First-principles data

- rhombohedral bismuth iron oxide in R3c, silver atom occupying a bismuth lattice site, 1 out of 6: HSE12 theoretical E_LUMO − E_HOMO 1.328 eV, total magnetization of the cell 0.000 μB, largest atomic spin magnetic moment 4.140 μB
- PdLuAs in P31m, neutral palladium interstitial, 27-atom supercell: DFT (PBEsol) theoretical E_LUMO − E_HOMO 0.000 eV
- AgInSe2 (AISe) in R-3m, tantalum atom occupying a silver lattice site, 1 out of 13: r2SCAN meta-GGA theoretical E_LUMO − E_HOMO 0.000 eV
- Li2AgBiCl6 in R3, Si substituting for Bi, 1 in 4: HISS theoretical E_LUMO − E_HOMO 2.356 eV, total magnetization of the cell 1 μB, largest atomic spin magnetic moment 0.345 μB
- GaTiF5 in C2/c, lanthanum atom occupying a titanium lattice site, 1 out of 4: HLE17 theoretical E_LUMO − E_HOMO 0.162 eV
- Sn2FeLiO6 in C2/c, ruthenium atom occupying an iron lattice site, 1 out of 4: DSH (remark: not the ground state) theoretical E_LUMO − E_HOMO 2.723 eV, total magnetization of the cell 16 μB, largest atomic spin magnetic moment 4.381 μB
- MnCuTlSe2 in I-4m2, bismuth atom occupying a manganese lattice site, 1 out of 5: DFT-LDA (remark: not the ground state) theoretical E_LUMO − E_HOMO 0.169 eV
- Al2GaSc2N5 in Imm2, neutral gallium interstitial, 50-atom supercell: DFT (PBEsol) theoretical E_LUMO − E_HOMO 0.000 eV
- Cd5S3Te2 in R3m: DFT (PBEsol) theoretical E_LUMO − E_HOMO 0.000 eV
- VBa3O6 in Cmc21, cesium atom occupying a barium lattice site (7-fold site), with 16.7% cesium: HSEsol theoretical E_LUMO − E_HOMO 2.198 eV, largest atomic spin magnetic moment 0.894 μB
- Hg3Zn2Se5 in Cm, Cd substituting for Hg (site 2 of 3), 1 in 9: revTPSS theoretical E_LUMO − E_HOMO 0.019 eV
- In3Ga4P3As4 in R3m, neutral In-on-Ga antisite (site 4 of 4), 42-atom cell: DFT-LDA theoretical E_LUMO − E_HOMO 0.000 eV
- InSbSTe2 in P1, neutral In vacancy (site 2 of 2), 30-atom cell: HSE06+D3(BJ) theoretical E_LUMO − E_HOMO 0.000 eV
- CaAsN in P21/m, neutral As vacancy, 48-atom cell: DFT (PBEsol) theoretical E_LUMO − E_HOMO 0.000 eV
- Zn3Mg3Se4Te2 in P3m1, arsenic atom occupying a tellurium lattice site (site 1 of 2), 1 out of 6: GAM theoretical E_LUMO − E_HOMO 0.000 eV
- Ruddlesden-Popper dibarium stannate, nickel atom occupying a tin lattice site, 1 out of 5: PBE0 theoretical E_LUMO − E_HOMO 3.289 eV